First-principles data

When Al substituting for Ge (Al_{Ge}) in GeSi3C3Sn (P3m1, no. 156) (1-in-4 replacement) is calculated with DFT (PBEsol), the substitution energy is -0.17 eV.

When Ga substituting for Al (Ga_{Al}) in Sc2Al (P63/mmc, no. 194) (1-in-12 replacement) is calculated with DFT (PBEsol), the substitution energy is -0.48 eV.

When P substituting for C (P_{C}) (site 3 of 5) in ordered Sn0.2Si0.8C (P3m1, no. 156) (1-in-20 replacement) is calculated with DFT (PBEsol) (remark: doubtful), the substitution energy is 1.45 eV.

We ran DFT (PBE) on Fe substituting for Cu (Fe_{Cu}) in Au2Cu (P-3m1, no. 164) (1-in-9 replacement) and found that its substitution energy is 0.67 eV.

We ran rev-vdW-DF2 on Bi substituting for S (Bi_{S}) (next to 1 Mo and 2 Nb) in NbWMo2S8 (Pmm2, no. 25) (1-in-16 replacement) and found that its substitution energy is 2.33 eV.

When Sn substituting for As in zinc-blende GaAs (F-43m) (1 in 16) is calculated with PET-OMat-S (machine-learned potential), the substitution energy is 1.35 eV.

When N substituting for O (N_{O}) (4-fold site) in LiBO2 (lithium metaborate) (P21/c, no. 14) (1-in-16 replacement) is calculated with DFT (PBEsol), the substitution energy is 5.34 eV.

When Mn substituting for V in V (Im-3m) (1 in 32) is calculated with SCAN (remark: doubtful: it includes the strain energy of another functional's geometry), the substitution energy is -0.44 eV.